{"formula": "Ba2PdO2Cl2", "sg": "I4/mmm, tetragonal", "xc": "r2SCAN+rVV10", "calculated energy band gap [eV]": 0.00}
{"formula": "La3Al2N3", "sg": "I4/mmm, tetragonal", "xc": "r²SCAN", "calculated energy band gap [eV]": 0.00}
{"formula": "Pb2Zr4N3", "sg": "R-3m, rhombohedral", "xc": "r2SCANh", "calculated energy band gap [eV]": 0.00}
{"formula": "Na2CdGeS4", "sg": "I-4", "xc": "HSE06", "calculated energy band gap [eV]": 3.41}
{"formula": "BaPd4Ge12", "sg": "Im-3", "xc": "r²SCAN", "calculated energy band gap [eV]": 0.00}
{"formula": "Ga5AlSb5As", "sg": "Pmm2, orthorhombic", "xc": "HSE06", "calculated energy band gap [eV]": 0.87}
{"formula": "Hf3Si3As2Te", "sg": "C2/m, monoclinic", "xc": "r²SCAN", "calculated energy band gap [eV]": 0.00}
{"formula": "La16FeIr7O48", "sg": "P-1, triclinic", "xc": "HSE06", "calculated energy band gap [eV]": 0.67}
{"formula": "ordered MgTe0.75S0.25", "sg": "Pmm2, orthorhombic", "xc": "HSEsol", "calculated energy band gap [eV]": 2.56}
{"formula": "Zn2In2Al3SbN8", "sg": "P1", "xc": "r2SCAN+rVV10", "calculated energy band gap [eV]": 1.57}
{"formula": "BaReO3", "sg": "P63/mmc", "xc": "HSE06", "calculated energy band gap [eV]": 2.26}
{"formula": "CrTi4TaO12", "sg": "Cmmm, orthorhombic", "xc": "HSE06", "calculated energy band gap [eV]": 3.29}
{"formula": "CsRb5Mg5Br2Cl14", "sg": "Cmc2_1, orthorhombic", "xc": "HSE06", "calculated energy band gap [eV]": 6.09}
{"formula": "AlCrF6", "sg": "R-3, rhombohedral", "xc": "HSE06", "calculated energy band gap [eV]": 5.63}
{"formula": "ordered Rb0.5K0.5Si", "sg": "P-42c, tetragonal", "xc": "DD-r2SCANH with spin-orbit coupling", "calculated energy band gap [eV]": 2.37}
{"formula": "Ag15Sn2P15N32", "sg": "I-4, tetragonal", "xc": "HSE06", "calculated energy band gap [eV]": 2.77}